formula & case & functional & remark & result \\
\hline
SiH3(NEt2) adsorbed on Si(100)-(2×1), with one Cl on each dimer atom & intact molecule, surface coverage 0.85 nm^-2 & r2SCAN+rVV10 & not checked against measurements & binding energy to the surface (negative if bound) -0.39 eV \\
ScCp3 adsorbed on Al/Sc-terminated Al3Sc(111) & - & rev-vdW-DF2 & this method missed its lab check on binding energies & ΔG_ads (harmonic approximation, 200 °C, 10 Pa) -0.11 eV; ΔG_ads (harmonic approximation, 300 °C, 10 Pa) 0.16 eV; ΔG_ads (harmonic approximation, 400 °C, 10 Pa) 0.44 eV \\
Ru(0001)/β-Si₃N₄(0001) CSL heterointerface containing Cu & most stable site, solute coverage 1 atom per 1.58 nm², 25:3 coincidence cell, 30° rotation, Si₃N₄ strained 2.6% and 2.6% & r²SCAN & an idealized interface, with no sites tried inside the Si3N4 & distance from the Cu solute to the nearest Ru atom 2.59 Å; distance from the Cu solute to the nearest Si atom 2.91 Å; distance from the Cu solute to the nearest N atom 3.01 Å; q_Bader of the Cu solute 0.13 e; Hirshfeld-partitioned magnetic moment of solute Cu 0.00 μ_B; V_Voronoi of the Cu solute 15.2 Å³ \\
TiBr₂* + H* -> TiBr* + HBr* step on the Al-terminated Al₃Ti(110) slab & - & harmonic transition-state theory on rev-vdW-DF2 & this method missed its lab check on barriers & base-10 logarithm of the per-site forward rate constant in s⁻¹ at 200 °C and unit coverages -9.8; base-10 logarithm of the per-site forward rate constant in s⁻¹ at 300 °C and unit coverages -5.7; base-10 logarithm of the per-site forward rate constant in s⁻¹ at 400 °C and unit coverages -2.8 \\
I-adsorbed Al(110) (θ = 6.7 I/nm², initially adsorbate-free surface) & reaction I(g) → I(surface), cell area 0.90 nm² & RPBE//r2SCAN+rVV10 & r2SCAN+rVV10 missed its lab check & mean reaction energy between zero coverage and this coverage -2.04 eV \\
adlayer of MoCp on Mo(321) & A = 1.11 nm² & rev-vdW-DF2 & not checked against measurements & average formation energy per adsorbed species at 0.9 per square nanometre, referred to solid molybdenum and the gases CH₄ and H₂ 3.82 eV; average formation energy per adsorbed species at 1.8 per square nanometre, referred to solid molybdenum and the gases CH₄ and H₂ 3.62 eV; average formation energy per adsorbed species at 2.7 per square nanometre, referred to solid molybdenum and the gases CH₄ and H₂ 3.71 eV; average formation energy per adsorbed species at 3.6 per square nanometre, referred to solid molybdenum and the gases CH₄ and H₂ 4.01 eV; average formation energy per adsorbed species at 4.5 per square nanometre, referred to solid molybdenum and the gases CH₄ and H₂ 4.58 eV; average formation energy per adsorbed species at 6.3 per square nanometre, referred to solid molybdenum and the gases CH₄ and H₂ 5.67 eV \\
gas-phase reaction Ir(EtCp)(chd) + H2 → IrH(chd) + EtCpH & chd: 1,3-cyclohexadiene & PBE0-D3(BJ) & not checked against measurements & enthalpy of reaction at 298 K 246.9 kJ/mol; ΔS_rxn at 298 K and 1 bar 82 J/(mol K) \\
Σ99 (557)[1-10] symmetric tilt grain boundary in diamond-cubic C & - & HSE06 & not checked against measurements; a lower structure may exist & excess energy of the grain boundary per unit area 2.704 J/m^2 \\
gas-phase reaction BFI₂⁻ → BI₂ + F⁻ & - & ωB97M-V//ωB97X-D3(BJ) & not checked against measurements & ΔE of dissociation at 0 K 4.47 eV \\
InGaZnO₄ (amorphous, bare surface) & C atom (in C2H6Ga; bonded to 3 H and Ga; C-Ga 1.96 Å) of reacted GaMe3 (split into C2H6Ga (on O) and CH3 (on Ga)), adsorbed at a surface density of 0.86 × 10¹⁴ per cm² & r2SCAN+rVV10 & one small patch, and a learned potential made the glass; other products may be lower & d_C-H 1.09 Å; z − z(top heavy atom of the adsorbate-free surface) 1.0 Å \\
interstitial H in amorphous In-Ga-Zn oxide (In:Ga:Zn = 1:2:1) & charge +1, as a hydroxyl whose O is bonded to Ga at 1.87 Å, Zn at 2.02 Å, with the next O 2.05 Å from H & r²SCAN & a learned potential made the glass; this method's wavenumbers just missed their lab check & ν_O-H (harmonic) 3622 cm⁻¹; r(O–H) 0.970 Å; QB(H) 0.59 e \\
gas-phase reaction Ir(EtCp)(cod) → Ir(EtCp) + cod & cod: 1,5-cyclooctadiene & PBE0-D3(BJ) & - & minimum Ir-C distance to the leaving ligand in the reactant 2.094 Å; longest Ir-C bond length to the leaving ligand in the reactant 2.103 Å; total Wiberg-Mayer bond order to the leaving ligand 2.27; Bader charge of the leaving ligand in the reactant -0.33 e; electronic dissociation energy to frozen fragments 721 kJ/mol \\